First-principles data

[ωB97M-V//ωB97X-D3(BJ)] the gas-phase dissociative ionization e⁻ + InCl2 → InCl + Cl⁺ + 2 e⁻ (remark: not checked against measurements): thermochemical threshold energy at 0 K = 14.86 eV
[PBE0-D3(BJ)//ωB97X-D3(BJ)] gas-phase ion-pair formation e⁻ + Rh(EtCp)(C2H4) → Rh(C2H4)⁺ + EtCp⁻ + e⁻ (remark: not checked against measurements): thermochemical threshold energy at 0 K = 8.64 eV
[B2GP-PLYP-D3(BJ)//ωB97X-D3(BJ)] the gas-phase dissociative ionization e⁻ + Si(OMe)3(OiPr) → Si(OMe)3 + OiPr⁺ (rearranged) + 2 e⁻ (remark: not checked against measurements): thermochemical threshold energy at 0 K = 11.01 eV
[r2SCAN-D4//ωB97X-D3(BJ)] electron attachment to an isolated Ga(OAc)3 molecule with dissociation into neutral Ga(OAc)2 and the OAc⁻ anion (remark: not checked against measurements): thermochemical threshold energy at 0 K = 1.38 eV
[ωB97M-V//ωB97X-D3(BJ)] electron-impact cracking of CrO2(OH) gas to CrO(OH)⁺ + O + 2e⁻ (remark: not checked against measurements; unsure, as CCSD(T) disagrees; the double hybrid and the other functionals disagree): thermochemical threshold energy at 0 K = 13.12 eV
[CCSD(T)//ωB97X-D3(BJ)] gas-phase electron-impact dissociative ionization CClBrI2 + e⁻ → Br⁺ + CClI2 + 2e⁻: thermochemical threshold energy at 0 K = 13.86 eV
[B2GP-PLYP-D3(BJ)//ωB97X-D3(BJ)] gas-phase dissociative electron attachment e⁻ + SnHEt2 → SnHEt⁻ + C2H5 (remark: not checked against measurements): thermochemical threshold energy at 0 K = 0.55 eV
[PBE0-D3(BJ)//ωB97X-D3(BJ)] gas-phase dissociative ionization e⁻ + ZnCl(OPh) → ZnCl + OPh⁺ + 2 e⁻ (remark: not checked against measurements): thermochemical threshold energy at 0 K = 11.45 eV
[ωB97M-V//ωB97X-D3(BJ)] gas-phase ion-pair formation e⁻ + RuMe3 → RuMe2⁺ + CH3⁻ + e⁻ (remark: not checked against measurements): thermochemical threshold energy at 0 K = 9.74 eV
[ωB97M-V//ωB97X-D3(BJ)] the gas-phase ion-pair formation e⁻ + Fe(CO)(NO) → Fe(CO)⁺ + NO⁻ + e⁻ (remark: not checked against measurements; unsure, as CCSD(T) disagrees; spin-contaminated): thermochemical threshold energy at 0 K = 8.48 eV
[CCSD(T)//ωB97X-D3(BJ)] gas-phase dissociative electron attachment e⁻ + Hmmp → (CH3)2COH + CH2OMe⁻ (rearranged), parent molecule: 1-methoxy-2-methyl-2-propanol (remark: not checked against measurements): thermochemical threshold energy at 0 K = 1.79 eV
[PBE0-D3(BJ)//ωB97X-D3(BJ)] loss of Br⁻ from MoBr2 on gas-phase electron attachment to leave neutral MoBr (remark: not checked against measurements): thermochemical threshold energy at 0 K = 0.02 eV